Computed values

compound	space group	system	functional	remark	result
NbZnPt2	P4/mmm	-	PET-OMat-S (machine-learned potential)	-	lowest optical phonon frequency at Γ (imaginary shown as negative) 11.77 cm-1
ZrPb2S5Se	P3m1, trigonal	-	HSE06+D3(BJ)	without LO-TO splitting	highest Γ-point phonon frequency 335 cm-1
Nb5V3Au4	P1, triclinic	-	HISS	-	DOS within ~0.4 eV of EF 0.539 states/eV per atom
NaBaLaBr6	P3, trigonal	-	MACE-MPA-0 (machine-learned potential)	-	formation energy per atom -2.15 eV per atom
Ba2LaTaO6	R-3, rhombohedral	+2.4% isotropic strain within the (10-10) plane	MACE-MPA-0 (machine-learned potential)	-	E(ε) − E(0) 7.258 meV/atom; average in-plane stress (σxx + σyy)/2 (tensile > 0) 3.744 GPa
Pb2ZnO2BrCl	Cm, monoclinic	-	rVV10	-	electron effective mass 0.46 m₀
Ca2SiSe5	Cm	-	r2SCAN	-	average volume per atom 26.7 Å³/atom
InGaZnO4	R3m, rhombohedral	under biaxial strain of +2% in the (0001) plane, other dimensions fixed	PBEsol	-	E(ε) − E(0) 10.15 meV/atom; average in-plane stress (σxx + σyy)/2 (tensile > 0) 6.998 GPa
Mg5ZnS2Se2Te2	P1, triclinic	-	HSE06	-	theoretical minimum direct band gap 2.678 eV
LaBi2O4Br	P4/mmm	-	PBEsol	without LO-TO splitting	highest Γ-point phonon frequency 499 cm-1
AuCu2In	P4/mmm, tetragonal	-	HSE06	doubtful: it includes the strain energy of another functional's geometry	formation energy per atom -0.11 eV per atom
Ga4PAs2Sb	Pmm2	-	r2SCAN	doubtful	directionally averaged hole effective mass (harmonic mean) 0.120 m₀